Compound & System & Theory & Remark & Result \\
\hline
the reaction Rh(EtCp)(cod)* → Rh(cyclo[CH2CH2CHCHCH2CHCHCH])(EtCp)* + H* on Rh(111) precovered with 1.3 (EtCp) per nm² & 1.57 nm² cell, cod: 1,5-cyclooctadiene & optB88-vdW//rev-vdW-DF2 & the same calculation in rev-vdW-DF2 missed its lab check on clean surfaces' barriers & activation barrier from the adsorbed reactant 0.56 eV; energy of the transition state less that on the clean surface, both relative to the gas 0.05 eV \\
dissociation of adsorbed CH into C and H adatoms on Ir(111) with 9.7 preadsorbed O atoms per nm² & 1.03 nm² cell & rev-vdW-DF2 & this method missed its lab check on clean surfaces' barriers; the layer rearranges into a higher form than its reference, and a lower one may exist; the barrier may be too high, as the path starts above the reactants' lowest state; the search may have missed a lower arrangement of the layer & activation barrier from the adsorbed reactant 1.65 eV; reverse activation barrier from the separately adsorbed products 0.12 eV \\
reaction Ru(cod)(CO)3* → Ru(cod)(CO)2* + CO* on Ru(0001) precovered with 7.5 O per nm² & 1.59 nm² cell, cod: 1,5-cyclooctadiene & r2SCAN+rVV10//rev-vdW-DF2 & the same calculation in rev-vdW-DF2 missed its lab check on clean surfaces' barriers; a ligand is bound by another atom than usual; the barrier may be far too high, as the path may not begin at the reactant's lowest pose & activation barrier from the adsorbed reactant 0.54 eV \\
the reaction SiCl4* → SiCl3* + Cl* on Si-terminated CoSi2(111) precovered with 6.3 CH2CHCH2 per nm² & 1.12 nm² cell & r2SCAN+rVV10//rev-vdW-DF2 & the same calculation in rev-vdW-DF2 missed its lab check on clean surfaces' barriers; the surface itself rearranges; the barrier may be too high, as the path starts above the reactants' lowest state; the layer rearranges into a higher form than its reference, and a lower one may exist; the search may have missed a lower arrangement of the layer; the barrier may be too low, as DFT didn't follow the whole path & activation barrier from the adsorbed reactant 2.63 eV \\